Hf3Zr2C2N3 (Cm, No. 8), B substitutional on C (B_C) (next to 3 Hf and 3 Zr), on 1 of 6 sublattice sites
functional: PBEsol
substitutional energy: 1.0 eV

IrNi3 (P4/mmm), In substituting for Ir, 1 in 8
functional: PBEsol
substitutional energy: 0.1 eV

1T-TiTe2, Ir substitutional on Ti (Ir_Ti), on 1 of 9 sublattice sites
functional: PBEsol
remark: doubtful: it includes the strain energy of another functional's geometry
substitutional energy: 2.0 eV

Y4CS3 (I4/mmm, No. 139), Cl substitutional on S (Cl_S) (site 1 of 2), on 1 of 12 sublattice sites
functional: mBEEF
remark: doubtful: it includes the strain energy of another functional's geometry
substitutional energy: 1.4 eV

SnH2F2 (P2_1, No. 4), In substitutional on Sn (In_Sn), on 1 of 6 sublattice sites
functional: HSE06+D3(BJ)
remark: doubtful: it includes the strain energy of another functional's geometry
substitutional energy: 1.1 eV

magnesium vanadium oxide Mg3V2O8 (Cmce, No. 64), W substitutional on Mg (W_Mg) (site 1 of 2), on 1 of 6 sublattice sites
functional: PBEsol
remark: doubtful
substitutional energy: 4.5 eV

ilmenite-type ZnGeO3 (R-3, No. 148), Cu substitutional on Zn (Cu_Zn), on 1 of 8 sublattice sites
functional: MACE-MPA-0+D3(BJ) (machine-learned potential)
substitutional energy: 2.4 eV

Mg-La-Cu compound Mg6LaCu2 (P4/mmm, No. 123), Au substitutional on Mg (Au_Mg) (site 2 of 3), on 1 of 24 sublattice sites
functional: r2SCAN
substitutional energy: -1.2 eV